Simulation summary

w-AlN, substitutional vanadium on the Al site, charge +1, spin 1/2, about Cs symmetry, nucleus: Al with 4 N at 1.88 to 1.93 Å, 3.13 Å from the atom with the most spin, mean of 2 alike by HSE06 hybrid DFT (remark: sensitive to the k-mesh) => aluminum-27 nuclear quadrupole coupling eQV_zz/h 3.42 MHz, asymmetry parameter of the electric-field-gradient (EFG) tensor 0.55, atomic spin population (Voronoi partitioning) 0.004 electrons, s-orbital spin population in the atom's PAW sphere 0.001 electrons, PAW-sphere p spin population of the atom 0.002 electrons
sapphire (Al₂O₃), substitutional Tc on the Al site (Tc_{Al}), charge 0, spin 1, about C1 symmetry, nucleus: Al with 6 O at 1.83 to 1.98 Å, 3.27 Å from the atom with the most spin by HSE06 hybrid DFT => aluminum-27 nuclear quadrupole coupling eQV_zz/h 2.40 MHz, asymmetry parameter of the electric-field-gradient (EFG) tensor 0.85, atomic spin population (Voronoi partitioning) 0.004 electrons, s-orbital spin population in the atom's PAW sphere 0.002 electrons, PAW-sphere p spin population of the atom 0.002 electrons, d-orbital spin population in the atom's PAW sphere 0.001 electrons